Calculations on monoclinic Mg2Ni3O8 (space group C2/m) with r2SCAN+U, harmonic yield a mean phonon frequency by r2SCAN+U of 443 cm⁻¹, a zero-point energy by r2SCAN+U of 82.3 meV per atom, a top of the phonon spectrum by r2SCAN+U of 741 cm⁻¹ and a harmonic heat capacity per volume at 298 K by r2SCAN+U of 2.94 MJ/(m³·K).

Calculations on MgB2C2N2 (space group P-3m1) with r2SCAN yield a formation energy of -0.51 eV/atom.

With HSE06, we obtain for KZn4As2P (space group P4/mmm) an assured density-of-states mass of the electrons in HSE06 of 0.65 mₑ, a least vertical distance from the electrons' band to the next, near its edge, in HSE06, up to 5 eV of 1.01 eV and a mean mass of the heavier carrier in HSE06 of 0.72 mₑ.

Calculations on LiAl3SnSb2 (space group Imm2) (carriers: holes) with a thermal average over PBEsol's bands (fitted to HSE06's, with spin-orbit coupling) yield a holes' conductivity mass on HSE06's bands of 0.328 mₑ.

With r2SCAN, we obtain for cubic Th4Fe3H22 (space group P-43m) a shear modulus of 40.4 GPa and a Young's modulus of 105 GPa.

With r2SCAN, we obtain for YSc3Tc8 (space group P3m1) a volume of 17.2 Å³/atom.

Calculations on the (0001) trigonal TlIn2I3 surface (space group P-3m1) with r2SCAN+rVV10 yield a surface energy of 0.24 J/m2.

With r2SCAN, we obtain for cubic SiBC2 (space group F-43m) a formation energy of 0.54 eV/atom.

With r2SCAN, we obtain for rhombohedral RuSi7 (space group R-3) a shear modulus of 95 GPa and a Young's modulus of 231 GPa.

Calculations on tetragonal AlTi2Nb2N5 (space group I4/mmm) with r2SCAN yield a formation energy of -1.45 eV/atom.

With HSE06+D3, we obtain for PF3 (space group R3m) a calculated band gap of 7.22 eV.

With MPB, on r2SCAN with the gap of HSE06, we obtain for tetragonal MgHfN2 (space group I41/amd) (remark: the shortest wavelength that was tried) a shortest wavelength at which a waveguide's dispersion is anomalous of 768 nm.

With Boltzmann equation in r2SCAN, we obtain for tetragonal Be4Si3P2Se3 (space group P-4m2) (temperature: 300, grain: 20) a mean lattice thermal conductivity at 300 K by the Boltzmann equation in r2SCAN of 54.25 W/(m K), a lattice thermal conductivity in its worst direction at 300 K by the Boltzmann equation in r2SCAN of 30.53 W/(m K), a ratio of the best direction's lattice thermal conductivity to the worst's at 300 K by the Boltzmann equation in r2SCAN of 2.17, a mean width of the phonons, as a share of their frequency, at 300 K by the Boltzmann equation in r2SCAN of 0.25 %, a share of the lattice thermal conductivity that is tunnelling between modes at 300 K by the Boltzmann equation in r2SCAN of 0.28 % and a mean lattice thermal conductivity in r2SCAN at 300 K in grains of 20 nm of 8.81 W/(m K).

With r2SCAN+rVV10, we obtain for tetragonal CuAu3Ga4Te8 (space group P-4) a magnetic moment of 0.00 μB/atom.

Calculations on orthorhombic Ca3Al6N8 (space group Pbam) with r2SCAN yield a magnetic moment of 0.00 μB/atom.

Calculations on the (01-12) surface of CuMoO2 (space group R-3m) with r2SCAN+U yield a surface energy of 1.08 J/m2.

Calculations on hexagonal Sc2Zr3Pt3 (space group P63/mcm) with PBEsol yield a density of 10.36 g/cm³ and a states at Fermi level of 0.94 per eV per atom.

With r2SCAN, we obtain for rhombohedral Sn2SbTe (space group R-3m) a volume of 30.3 Å³/atom.

With TASK, we obtain for orthorhombic beryllium silicon nitride (BeSiN2) (space group Pmc21) a calculated excess of the least direct gap over the band gap in TASK of 0.57 eV.

Calculations on Ru4Nb10O7 (space group P4/mmm) with Meep, on r2SCAN yield a wire-grid extinction ratio at 365 nm of 34.6 dB and a wire-grid transmittance at 365 nm of 65 %.

With r2SCAN, we obtain for Ca2Y6SbSe7 (space group R-3m) a width of the hyperbolic range of photon energy of 0.29 eV, a chroma C* of 12, a lightness L* of 54, a redness a* of 7, a yellowness b* of 9 and a least plasma energy over polarisations of 0.84 eV.

With r2SCAN+rVV10, we obtain for tetragonal Li2BeSnTe4 (space group I-4) a bulk modulus of 31 GPa.

With r2SCAN, we obtain for orthorhombic ZnBe2O3 (space group Imm2) a calculated least direct gap of 3.96 eV.

With r2SCAN, we obtain for cubic YMgAu4 (space group F-43m) a density of 12.50 g/cm³, an energy above competing phases of 187 meV/atom, a cohesive energy of 3.78 eV/atom and a states at Fermi level of 0.56 per eV per atom.